Relaxed structures from a DFT study of Al(hfac)I adsorbed on Al/Cu-terminated η2-CuAl(001) (axes b < c < a)

They can include metastable forms and reference structures, such as a clean host or a free molecule. Learned potentials proposed many of the starting structures, and made any amorphous part.

A slab (Al73C5Cu66F6HIO2), relaxed in rev-vdW-DF2 with the first 96 atoms held:
154
Lattice="12.7364 0 0 -3.9308 11.6078 0 0 0 30" pbc="T T F"
Al 2.988 1.012 6
Al 9.356 1.012 6
Cu 0.957 2.48 6.026
Cu 7.325 2.48 6.026
Al 1.677 4.881 6
Al 8.045 4.881 6
Cu -0.354 6.35 6.026
Cu 6.015 6.35 6.026
Al 0.367 8.75 6
Al 6.735 8.75 6
Cu -1.664 10.219 6.026
Cu 4.704 10.219 6.026
Al 0.236 0.08 6.053
Al 6.604 0.08 6.053
Al -1.074 3.949 6.053
Al 5.294 3.949 6.053
Al -2.385 7.819 6.053
Al 3.984 7.819 6.053
Cu 3.058 3.192 7.314
Cu 9.426 3.192 7.314
Cu 1.748 7.061 7.314
Cu 8.116 7.061 7.314
Cu 0.438 10.931 7.314
Cu 6.806 10.931 7.314
Cu 5.284 1.789 7.399
Cu 11.652 1.789 7.399
Cu 3.973 5.659 7.399
Cu 10.341 5.659 7.399
Cu 2.663 9.528 7.399
Cu 9.031 9.528 7.399
Al 0.909 2.464 8.638
Al 7.277 2.464 8.638
Al -0.401 6.334 8.638
Al 5.967 6.334 8.638
Al -1.711 10.203 8.638
Al 4.657 10.203 8.638
Al 3.487 1.181 8.86
Al 9.855 1.181 8.86
Al 2.177 5.05 8.86
Al 8.545 5.05 8.86
Al 0.866 8.919 8.86
Al 7.235 8.919 8.86
Al 4.754 3.767 9.083
Al 11.123 3.767 9.083
Al 3.444 7.636 9.083
Al 9.812 7.636 9.083
Al 2.134 11.505 9.083
Al 8.502 11.505 9.083
Cu 1.69 0.572 10.321
Cu 8.059 0.572 10.321
Cu 0.38 4.442 10.321
Cu 6.748 4.442 10.321
Cu -0.93 8.311 10.321
Cu 5.438 8.311 10.321
Cu 2.605 3.039 10.406
Cu 8.974 3.039 10.406
Cu 1.295 6.908 10.406
Cu 7.663 6.908 10.406
Cu -0.015 10.777 10.406
Cu 6.353 10.777 10.406
Al 3.986 1.35 11.72
Al 10.354 1.35 11.72
Al 0.37 2.282 11.668
Al 6.738 2.282 11.668
Cu 4.707 3.75 11.694
Cu 11.075 3.75 11.694
Al 2.676 5.219 11.72
Al 9.044 5.219 11.72
Al -0.941 6.151 11.668
Al 5.427 6.151 11.668
Cu 3.397 7.62 11.694
Cu 9.765 7.62 11.694
Al 1.366 9.088 11.72
Al 7.734 9.088 11.72
Al -2.251 10.02 11.668
Al 4.117 10.02 11.668
Cu 2.086 11.489 11.694
Cu 8.455 11.489 11.694
Cu 1.75 0.593 12.982
Cu 8.119 0.593 12.982
Cu 0.44 4.462 12.982
Cu 6.808 4.462 12.982
Cu -0.87 8.331 12.982
Cu 5.498 8.331 12.982
Cu 2.666 3.059 13.067
Cu 9.034 3.059 13.067
Cu 1.355 6.928 13.067
Cu 7.723 6.928 13.067
Cu 0.045 10.798 13.067
Cu 6.413 10.798 13.067
Al 4.659 3.734 14.305
Al 11.028 3.734 14.305
Al 3.349 7.604 14.305
Al 9.717 7.604 14.305
Al 2.039 11.473 14.305
Al 8.407 11.473 14.305
Al 0.847 2.444 14.546
Al -0.47 6.312 14.547
Al -1.762 10.176 14.541
Al 7.213 2.455 14.555
Al 5.952 6.301 14.582
Al 4.59 10.205 14.557
Al 9.799 1.182 14.749
Al 2.126 5.041 14.719
Al 7.209 8.912 14.726
Al 3.423 1.163 14.774
Al 8.484 5.006 14.788
Al 0.825 8.897 14.779
Cu 4.112 5.729 16.03
Cu 5.008 8.175 16.036
Cu 9.203 9.579 16.042
Cu 5.441 1.832 16.081
Cu 11.802 1.839 16.076
Cu 10.47 5.729 16.092
Cu 2.861 9.509 16.146
Cu 1.227 0.399 16.177
Cu 7.593 0.397 16.171
Cu -0.123 4.278 16.169
Cu 6.244 4.315 16.232
Cu -1.383 8.142 16.18
Al 3.983 3.509 17.131
Al 10.31 3.522 17.132
Cu 9.689 1.131 17.244
Cu 2.005 4.964 17.178
Al 9.002 7.389 17.186
Cu 7.104 8.883 17.197
Al 1.417 11.226 17.185
Al 7.718 11.234 17.166
Cu 3.343 1.108 17.288
Al 1.33 2.592 17.31
Al 7.682 2.612 17.323
Cu 8.308 5.051 17.313
Al 0.104 6.489 17.28
Cu 0.769 8.829 17.295
Al -1.247 10.325 17.313
Al 5.019 10.336 17.447
Al 2.876 7.315 17.527
Al 6.165 6.51 17.552
O 5.337 7.139 19.197
O 4.882 9.884 19.305
C 3.893 7.112 19.429
Al 6.341 8.695 19.412
F 4.224 4.747 19.705
F 6.553 0.007 19.778
C 3.763 9.546 20.049
C 3.334 8.277 20.144
C 3.635 5.857 20.25
F 2.306 5.599 20.364
H 2.441 8.088 20.744
C 3.106 10.712 20.717
F 4.13 5.948 21.51
F 2.056 10.344 21.474
F 3.965 11.415 21.482
I 7.475 8.88 21.631

A slab (Al73C5Cu66F6HIO2), relaxed in rev-vdW-DF2 with the first 96 atoms held:
154
Lattice="12.7364 0 0 -3.9308 11.6078 0 0 0 30" pbc="T T F"
Al 2.988 1.012 6
Al 9.356 1.012 6
Cu 0.957 2.48 6.026
Cu 7.325 2.48 6.026
Al 1.677 4.881 6
Al 8.045 4.881 6
Cu -0.354 6.35 6.026
Cu 6.015 6.35 6.026
Al 0.367 8.75 6
Al 6.735 8.75 6
Cu -1.664 10.219 6.026
Cu 4.704 10.219 6.026
Al 0.236 0.08 6.053
Al 6.604 0.08 6.053
Al -1.074 3.949 6.053
Al 5.294 3.949 6.053
Al -2.385 7.819 6.053
Al 3.984 7.819 6.053
Cu 3.058 3.192 7.314
Cu 9.426 3.192 7.314
Cu 1.748 7.061 7.314
Cu 8.116 7.061 7.314
Cu 0.438 10.931 7.314
Cu 6.806 10.931 7.314
Cu 5.284 1.789 7.399
Cu 11.652 1.789 7.399
Cu 3.973 5.659 7.399
Cu 10.341 5.659 7.399
Cu 2.663 9.528 7.399
Cu 9.031 9.528 7.399
Al 0.909 2.464 8.638
Al 7.277 2.464 8.638
Al -0.401 6.334 8.638
Al 5.967 6.334 8.638
Al -1.711 10.203 8.638
Al 4.657 10.203 8.638
Al 3.487 1.181 8.86
Al 9.855 1.181 8.86
Al 2.177 5.05 8.86
Al 8.545 5.05 8.86
Al 0.866 8.919 8.86
Al 7.235 8.919 8.86
Al 4.754 3.767 9.083
Al 11.123 3.767 9.083
Al 3.444 7.636 9.083
Al 9.812 7.636 9.083
Al 2.134 11.505 9.083
Al 8.502 11.505 9.083
Cu 1.69 0.572 10.321
Cu 8.059 0.572 10.321
Cu 0.38 4.442 10.321
Cu 6.748 4.442 10.321
Cu -0.93 8.311 10.321
Cu 5.438 8.311 10.321
Cu 2.605 3.039 10.406
Cu 8.974 3.039 10.406
Cu 1.295 6.908 10.406
Cu 7.663 6.908 10.406
Cu -0.015 10.777 10.406
Cu 6.353 10.777 10.406
Al 3.986 1.35 11.72
Al 10.354 1.35 11.72
Al 0.37 2.282 11.668
Al 6.738 2.282 11.668
Cu 4.707 3.75 11.694
Cu 11.075 3.75 11.694
Al 2.676 5.219 11.72
Al 9.044 5.219 11.72
Al -0.941 6.151 11.668
Al 5.427 6.151 11.668
Cu 3.397 7.62 11.694
Cu 9.765 7.62 11.694
Al 1.366 9.088 11.72
Al 7.734 9.088 11.72
Al -2.251 10.02 11.668
Al 4.117 10.02 11.668
Cu 2.086 11.489 11.694
Cu 8.455 11.489 11.694
Cu 1.75 0.593 12.982
Cu 8.119 0.593 12.982
Cu 0.44 4.462 12.982
Cu 6.808 4.462 12.982
Cu -0.87 8.331 12.982
Cu 5.498 8.331 12.982
Cu 2.666 3.059 13.067
Cu 9.034 3.059 13.067
Cu 1.355 6.928 13.067
Cu 7.723 6.928 13.067
Cu 0.045 10.798 13.067
Cu 6.413 10.798 13.067
Al 4.659 3.734 14.305
Al 11.028 3.734 14.305
Al 3.349 7.604 14.305
Al 9.717 7.604 14.305
Al 2.039 11.473 14.305
Al 8.407 11.473 14.305
Al 0.842 2.445 14.549
Al -0.464 6.311 14.543
Al -1.765 10.184 14.542
Al 7.223 2.43 14.555
Al 5.916 6.289 14.556
Al 4.626 10.219 14.583
Al 0.823 8.895 14.718
Al 7.207 8.908 14.725
Al 3.422 1.162 14.774
Al 9.783 1.181 14.786
Al 2.131 5.036 14.779
Al 8.502 5.013 14.751
Cu 5.013 8.155 16.036
Cu 2.817 9.556 16.031
Cu 9.191 9.589 16.037
Cu 5.435 1.849 16.081
Cu 11.799 1.819 16.093
Cu 10.499 5.698 16.078
Cu 4.119 5.791 16.146
Cu 1.217 0.427 16.179
Cu 7.583 0.365 16.232
Cu -0.081 4.289 16.178
Cu 6.275 4.295 16.17
Cu -1.426 8.14 16.169
Al 10.339 3.469 17.138
Al 1.368 11.239 17.135
Al 4.018 3.548 17.183
Cu 8.387 4.984 17.247
Al 9.025 7.367 17.161
Cu 0.679 8.885 17.176
Cu 7.108 8.863 17.196
Al 7.704 11.205 17.185
Cu 9.67 1.038 17.311
Cu 3.331 1.146 17.289
Al 1.357 2.646 17.316
Al 7.691 2.591 17.323
Cu 2.045 5.059 17.296
Al 0.098 6.516 17.274
Al -1.304 10.354 17.312
Al 6.339 6.442 17.448
Al 2.798 7.543 17.525
Al 4.921 10.179 17.55
O 4.646 9.175 19.195
O 5.954 6.719 19.304
C 3.483 8.318 19.427
Al 6.389 8.55 19.412
F 2.309 10.396 19.706
F 5.22 3.972 19.763
C 4.859 6.305 20.045
C 3.748 7.052 20.14
C 2.515 9.156 20.249
F 1.303 8.554 20.362
C 5.042 4.976 20.707
H 2.923 6.659 20.739
F 3.976 4.622 21.45
F 6.143 4.936 21.485
F 2.963 9.383 21.511
I 7.401 9.089 21.633

A slab (Al73C5Cu66F6HIO2), relaxed in rev-vdW-DF2 with the first 96 atoms held:
154
Lattice="12.7364 0 0 -3.9308 11.6078 0 0 0 30" pbc="T T F"
Al 2.988 1.012 6
Al 9.356 1.012 6
Cu 0.957 2.48 6.026
Cu 7.325 2.48 6.026
Al 1.677 4.881 6
Al 8.045 4.881 6
Cu -0.354 6.35 6.026
Cu 6.015 6.35 6.026
Al 0.367 8.75 6
Al 6.735 8.75 6
Cu -1.664 10.219 6.026
Cu 4.704 10.219 6.026
Al 0.236 0.08 6.053
Al 6.604 0.08 6.053
Al -1.074 3.949 6.053
Al 5.294 3.949 6.053
Al -2.385 7.819 6.053
Al 3.984 7.819 6.053
Cu 3.058 3.192 7.314
Cu 9.426 3.192 7.314
Cu 1.748 7.061 7.314
Cu 8.116 7.061 7.314
Cu 0.438 10.931 7.314
Cu 6.806 10.931 7.314
Cu 5.284 1.789 7.399
Cu 11.652 1.789 7.399
Cu 3.973 5.659 7.399
Cu 10.341 5.659 7.399
Cu 2.663 9.528 7.399
Cu 9.031 9.528 7.399
Al 0.909 2.464 8.638
Al 7.277 2.464 8.638
Al -0.401 6.334 8.638
Al 5.967 6.334 8.638
Al -1.711 10.203 8.638
Al 4.657 10.203 8.638
Al 3.487 1.181 8.86
Al 9.855 1.181 8.86
Al 2.177 5.05 8.86
Al 8.545 5.05 8.86
Al 0.866 8.919 8.86
Al 7.235 8.919 8.86
Al 4.754 3.767 9.083
Al 11.123 3.767 9.083
Al 3.444 7.636 9.083
Al 9.812 7.636 9.083
Al 2.134 11.505 9.083
Al 8.502 11.505 9.083
Cu 1.69 0.572 10.321
Cu 8.059 0.572 10.321
Cu 0.38 4.442 10.321
Cu 6.748 4.442 10.321
Cu -0.93 8.311 10.321
Cu 5.438 8.311 10.321
Cu 2.605 3.039 10.406
Cu 8.974 3.039 10.406
Cu 1.295 6.908 10.406
Cu 7.663 6.908 10.406
Cu -0.015 10.777 10.406
Cu 6.353 10.777 10.406
Al 3.986 1.35 11.72
Al 10.354 1.35 11.72
Al 0.37 2.282 11.668
Al 6.738 2.282 11.668
Cu 4.707 3.75 11.694
Cu 11.075 3.75 11.694
Al 2.676 5.219 11.72
Al 9.044 5.219 11.72
Al -0.941 6.151 11.668
Al 5.427 6.151 11.668
Cu 3.397 7.62 11.694
Cu 9.765 7.62 11.694
Al 1.366 9.088 11.72
Al 7.734 9.088 11.72
Al -2.251 10.02 11.668
Al 4.117 10.02 11.668
Cu 2.086 11.489 11.694
Cu 8.455 11.489 11.694
Cu 1.75 0.593 12.982
Cu 8.119 0.593 12.982
Cu 0.44 4.462 12.982
Cu 6.808 4.462 12.982
Cu -0.87 8.331 12.982
Cu 5.498 8.331 12.982
Cu 2.666 3.059 13.067
Cu 9.034 3.059 13.067
Cu 1.355 6.928 13.067
Cu 7.723 6.928 13.067
Cu 0.045 10.798 13.067
Cu 6.413 10.798 13.067
Al 4.659 3.734 14.305
Al 11.028 3.734 14.305
Al 3.349 7.604 14.305
Al 9.717 7.604 14.305
Al 2.039 11.473 14.305
Al 8.407 11.473 14.305
Al 0.874 2.438 14.544
Al 7.191 2.458 14.518
Al -0.467 6.316 14.53
Al 5.91 6.316 14.546
Al 4.602 10.173 14.523
Al -1.77 10.18 14.559
Al 9.838 1.198 14.701
Al 2.134 5.042 14.744
Al 0.813 8.908 14.723
Al 3.443 1.157 14.805
Al 8.495 5.02 14.771
Al 7.17 8.877 14.822
Cu 7.642 0.46 16.02
Cu 2.816 9.565 16
Cu 5.488 1.773 16.146
Cu 11.852 1.849 16.064
Cu 4.14 5.73 16.086
Cu 10.498 5.733 16.075
Cu 4.97 8.189 16.126
Cu 9.16 9.587 16.101
Cu 1.267 0.389 16.209
Cu -0.061 4.284 16.154
Cu 6.293 4.28 16.153
Cu -1.405 8.16 16.184
Cu 9.747 1.21 17.168
Al 4.054 3.496 17.165
Al 10.406 3.55 17.167
Cu 2.062 4.972 17.233
Al 0.116 6.497 17.238
Al 9.028 7.403 17.179
Cu 0.766 8.856 17.2
Al 7.731 11.261 17.194
Cu 3.452 1.075 17.347
Al 1.408 2.586 17.297
Al 7.731 2.614 17.263
Cu 8.396 5.015 17.285
Al 6.385 6.468 17.326
Al -1.142 10.355 17.296
Al 5.021 10.516 17.312
Al 2.801 7.398 17.372
Cu 6.972 8.895 17.427
Al 1.756 11.2 17.604
O 4.295 10.238 19.002
O 3.46 7.711 19.156
Al 5.142 8.57 19.213
C 2.951 10.67 19.393
F 7.737 1.273 19.821
C 2.506 8.268 20.017
C 2.244 9.584 20.101
F 1.255 6.241 20.207
C 7.046 0.227 20.363
F 5.824 0.703 20.728
H 1.461 9.886 20.797
C 1.852 7.249 20.915
I 6.176 8.16 21.458
F 3.776 11.504 21.5
F 2.761 6.654 21.72
F 0.9 7.806 21.692
